Simulation summary

Cl substituting for Co at the Σ5 (310)[001] symmetric tilt grain boundary in fluorite CoSi2, 1.12 solute atoms per nm² by RPBE (remark: not checked against measurements; a lower structure may exist) -> E_seg at the most stable site vs. the same site type in bulk CoSi2 (negative if bound) -0.58 eV